Compound, Space group, Method, Calculated band gap E_g [eV]
Ga2Al7As9, P3m1, r2SCAN+rVV10, 1.55